Na2Pt in P63/mmc, No. 194; GGA-PBEsol; unit-cell parameter a 4.870 Å; cell length c 5.983 Å; mass per unit volume 6.516 g/cc; mean nearest-neighbor separation 2.871 Å; minimum interatomic distance 2.812 Å
In2Sb2Se3Te3 in Cm, sheet, 2 layers; PBE+D3(BJ); mean nearest-neighbor separation 2.817 Å; thickness between the outermost atoms 16.79 Å; mean spacing of neighbouring layers 9.644 Å
Ga2NAs(11-20) surface in R3m, No. 160, d_slab = 7.3 Å; PBE+D3; theoretical E_gap 0.50 eV
Sb2Te3 in Pnma; PBE+D3(BJ) (remark: doubtful: the gap is so narrow that the bands may be inverted); effective mass of electrons 0.24 m_e
MgZnSe2(10-10) surface in P63mc, No. 186, d_slab = 7.2 Å; GGA-PBE; mean nearest-neighbor separation 2.455 Å; slab thickness between the outermost nuclei 6.977 Å; minimum interatomic distance 2.347 Å
ReSTe in I-4m2, No. 119, neutral Re vacancy (V(Re)), 24-atom simulation cell, with respect to the elemental phases; PET-OMat-S (machine-learned potential); energy of formation 2.48 eV
Ti3CN2 in P-1, No. 2; r²SCAN; unit-cell parameter a 4.259 Å; unit cell dimension b 5.223 Å; cell length c 6.029 Å
beta-silicon nitride(0001) surface, d_slab = 7.3 Å; GGA-PBE (remark: doubtful: it includes the strain energy of another functional's geometry); specific surface energy 2.73 J/m^2; vs observed: Si3N4 (phase not stated): mean surface energy 1.8 J/m² (powder, clean, not oxidised)